{"formula": "B0.6Nb0.4O1.9 on a 4H-SiC substrate", "xc": "r²SCAN with hybrid band edges", "remark": "a learned potential made the glass; this method failed a lab check: barrier for electrons", "ΔEc (B0.6Nb0.4O1.9 relative to 4H-SiC) [eV]": 0.475}
{"formula": "Lu0.6Ga0.4O1.09N0.27 on a SiGe substrate", "xc": "dielectric-dependent PBE0", "remark": "a learned potential made the glass; this method failed its lab check", "computed Eg of the dielectric [eV]": 4.091}
{"formula": "P42/mnm MgF2(100) deposited on P-6m2 WN(10-10), which rearranged", "xc": "r²SCAN+rVV10", "remark": "this method missed its lab check", "film ε∞,zz (z along the surface normal)": 1.96}
{"formula": "Pm-3m TmAu(111) deposited on Fm-3m K2S(111)", "xc": "r²SCAN+rVV10", "d_min (film–substrate) [Å]": 2.73, "interface dipole [eV]": 2.31}